DFT results

crystal  theory  electron SBH [eV]  log₁₀(midgap DOS) [per eV and cm²]  ideal work of adhesion [J/m2]  Fermi-level pinning slope S
contact with 2 atomic layers of MgS sandwiched between Ca and GaP(110)  Ours   (LDA)  1.51  13.11  1.50  0.26